Simulation summary

At the LAK on r²SCAN geometries level, an In atom (bonded to 5 O; 3.96 Å from the defect) at interstitial H (charge -1; as H on metal; nearest metals In at 1.8 Å, In at 1.9 Å, Zn at 2.7 Å, Zn at 3.4 Å and In at 3.4 Å) in amorphous phase of In-Ga-Zn-O with 5:1:3 cation stoichiometry (remark: such values missed their lab check, which had only other elements; a learned potential made the glass; usually not the lowest form at this charge; includes a lasting rearrangement of the glass) shows a quadrupole coupling C_Q of ¹¹⁵In of 287 MHz.

At the HSE06 on r²SCAN geometries level, an O atom (bonded to 2 Ga and 1 Zn; 3.56 Å from the defect) at an O vacancy with one H 4.8 Å away (charge -1; as H on metal; the missing O was bonded to 1 In and 2 Zn; the metals nearest to the vacant site are In at 1.4 Å, Zn at 2.0 Å, Zn at 2.5 Å, Zn at 3.1 Å and Zn at 3.3 Å) in amorphous In-Ga-Zn oxide (In:Ga:Zn = 1:1:2) (remark: such values missed their lab check; a learned potential made the glass; metals trap two of the electrons, and in HSE06 such forms are almost never as stable as charge +1) shows a quadrupole coupling C_Q of ¹⁷O of 5.16 MHz.

According to DD-RSH-CAM, Fe replacing Al in rhombohedral LaAlO3 (space group R-3c) (remark: less sure for a partly filled d or f shell; r2SCAN misplaces the host's 4f levels; the host's gap may be too wide; this method missed its lab check) has a transition level above valence band (+3/0) of 0.69 eV, a transition level below conduction band (+3/0) of 5.73 eV, a transition level above valence band (0/-1) of 4.81 eV and a transition level below conduction band (0/-1) of 1.61 eV.

According to G0W0@ωB97X-D3(BJ)//ωB97X-D3(BJ), gaseous Ta(NtBu) (name: (tert-butylimido)tantalum) (remark: not checked against measurements) has a binding energy of occupied level 1 (counted from the highest, with levels of like energy grouped) of 6.8 eV, a binding energy of occupied level 2 (counted from the highest, with levels of like energy grouped) of 6.9 eV, a binding energy of occupied level 3 (counted from the highest, with levels of like energy grouped) of 7.4 eV, a binding energy of occupied level 4 (counted from the highest, with levels of like energy grouped) of 9.6 eV, a binding energy of occupied level 5 (counted from the highest, with levels of like energy grouped) of 12.2 eV and a binding energy of occupied level 6 (counted from the highest, with levels of like energy grouped) of 12.5 eV.

According to HISS, Bi replacing Ga in β-Ga2O3 (space group C2/m) (on the Ga site with 6 O neighbours at a mean 2.00 Å, net spin 0 μB at charge +2 and 1 μB at charge +1) (remark: such values missed their lab check) has an emission width at 0 K (electron capture at charge +2) of 0.65 eV.

According to binary-encounter-Bethe (BEB) theory on G0W0 levels//ωB97X-D3(BJ), gaseous YCl3(CO) (name: carbonyltrichloroyttrium) (remark: not checked against measurements) has an electron-impact ionization rate coefficient (Maxwellian electrons, kT = 2 eV) of 3.5e-16 m³/s, an electron-impact ionization rate coefficient (Maxwellian electrons, kT = 3 eV) of 3.4e-15 m³/s, an electron-impact ionization rate coefficient (Maxwellian electrons, kT = 5 eV) of 2.4e-14 m³/s and an electron-impact ionization rate coefficient (Maxwellian electrons, kT = 10 eV) of 1.2e-13 m³/s.

At the r²SCAN+rVV10//rev-vdW-DF2 level, the reaction Co(iPr-amd)2* → Co(iPr-amd)* + iPr-amd* on Co/Si-terminated CoSi(100) precovered with 5.1 Cl per nm² (1.56 nm² cell, iPr-amd: N,N'-diisopropylacetamidinate) (remark: the same calculation in rev-vdW-DF2 missed its lab check on clean surfaces' barriers; the energy of spin polarization is rev-vdW-DF2's; includes a transfer of charge that depends on the cell, and is probably overstated; the surface itself rearranges; the layer rearranges into a higher form than its reference, and a lower one may exist; a lower path may have been missed; no saddle was found on the path; the slab's lower magnetic state isn't used; may be off by tenths of an eV, from the treatment of spin; may be bound too weakly, as this method favours another spin) shows an energy of the proposed path's top above the adsorbed reactant of 1.52 eV.

At the HSE06 (partly with r²SCAN force constants) + T-matrix and Boltzmann transport level, Ni on Si's site in diamond cubic Si (space group Fd-3m) (charge -1, 1 unpaired electron, no free-carrier scattering, 1e20 defects/cm³) (remark: the same calculation in r2SCAN missed its lab check on dopants that give free carriers; leaves out scattering by the defect's spin or reorientation; rough, as its electronic state depends on the k-points) shows a mean phonon-defect scattering rate from the force-constant change alone (1 THz) of 32 ns⁻¹, a mean phonon-defect scattering rate from the force-constant change alone (1.5 THz) of 620 ns⁻¹, a mean phonon-defect scattering rate from the force-constant change alone (2 THz) of 120 ns⁻¹, a mean phonon-defect scattering rate from the force-constant change alone (3 THz) of 240 ns⁻¹, a mean phonon-defect scattering rate from the force-constant change alone (4 THz) of 150 ns⁻¹ and a mean phonon-defect scattering rate from the force-constant change alone (6 THz) of 110 ns⁻¹.

According to r²SCAN+rVV10, the removal of one surface atom as H2O(g) on initially bare hexagonal La2O3(0001) after adsorption of 7.5 HBr per nm² (1.20 nm² cell) (remark: not checked against measurements; a rebuilt layer, which a real surface needn't reach; an upper bound) has a removal energy (at the easiest site found, with any ligands taken from the surface) of 1.92 eV.

At the ωB97M-V//ωB97X-D3(BJ) level, the complex between the products Ni(CH2CHCH2)(PH2) and CH3CHCH2 of the gas-phase Ni(CH2CHCH2)2 + PH3 protolysis (singlet) (remark: not checked against measurements) shows an enthalpy at 298 K relative to the separated reactants of -46.8 kJ/mol.

At the r2SCAN level, a Ga atom (with a share of the trapped electrons; neighbours O at 1.90, 1.93 and 1.98 Å; nearest metal Zn at 2.46 Å; 1.5 Å from the defect) at an O vacancy (charge 0; the missing O was bonded to 1 Ga and 2 Zn; nearest metals Ga at 1.5 Å, Zn at 1.5 Å, Zn at 1.9 Å, Ga at 3.0 Å and Zn at 3.3 Å) in amorphous gallium-zinc oxide (1:2 Ga:Zn) (remark: a learned potential made the glass) shows a gain of s electrons in the atom's sphere (relative to the same atom without the defect) of 0.12.

At the DD-PBE0 on HSE06 geometries level, Pb replacing Zr in monoclinic ZrO2 (space group P2_1/c) (charge +1, spin 1/2, about C1 symmetry, nucleus: O with 3 Zr at 2.12 to 2.17 Å and 1 O at 2.31 Å, 2.31 Å from the atom with the most spin) shows an isotropic ¹⁷O hyperfine coupling a of -50.8 MHz, an axial ¹⁷O hyperfine coupling b (A∥ = a + 2b) of -62.8 MHz, a quadrupole coupling eQVzz/h of ¹⁷O of -6.40 MHz and a net spin on the atom (in its Voronoi cell) of 0.394 electrons.

At the harmonic transition-state theory on RPBE//rev-vdW-DF2 level, the reaction CH3CH2OH* → CH3CHOH* + H* on Ru(0001) precovered with 2.9 CH2CHCH2 per nm² (1.02 nm² cell) (remark: any barrier to entering the layer is left out) shows a log10 of the reaction probability per collision from the gas (300 °C, if the layer doesn't block it) of -16.5.

According to HSE06-D3(BJ)//r²SCAN+rVV10, the reaction Hf(Me2amd)* + F* + H(Me2amd)(g) → Hf(Me2amd)2* + HF(g) (Me2amd = N,N'-dimethylacetamidinate) at a top Hf atom (originally bonded to 6 F) on amorphous HfF4 (1.39 nm² cell) (remark: not checked against measurements; a state may be metastable; one site of one small amorphous model) has a reaction energy of the ligand's uptake of 0.65 eV.

According to RPBE//rev-vdW-DF2, the reaction CO2* → CO* + O* on Ru/Si-terminated CsCl-type RuSi(110) precovered with 6.2 CO per nm² (0.97 nm² cell) (remark: the reactant is unbound in this method, so this means little) has an activation barrier from the adsorbed reactant of 0.97 eV.

According to r²SCAN on HSE06 geometries, a Nb–La defect pair (Nb_Hf–La_Hf) in monoclinic HfO2 (charge -1, spin 1/2, about C1 symmetry, nucleus: Hf with 7 O at 2.05 to 2.23 Å, 3.38 Å from the atom with the most spin) (remark: hardly checked against measurements for such a metal; the isotropic part lacks core polarization) has an isotropic ¹⁷⁷Hf hyperfine coupling a of 17.5 MHz and an axial ¹⁷⁷Hf hyperfine coupling b (A∥ = a + 2b) of 0.29 MHz.